Calculated properties

[PBEsol ΔSCF on r²SCAN+rVV10 geometries] bare (110)-oriented tungsten surface, surface W atom (bonded to 10 W, and to 2 C of the adsorbate; 0.1 Å above the adsorbate-free surface's top heavy atom) beside intact adsorbed Ru(EtCp)2, adsorbate coverage of 0.88 per nm² (remark: its lab check passed, but had no case like this; partly dissociated, with a bond stretched by over 18%): Fermi-referenced W 4f7/2 XPS binding energy calibrated to a single measured peak = 31.28 eV, binding energy offset of the tungsten 4f7/2 photoemission peak from the substrate's own peak = -0.11 eV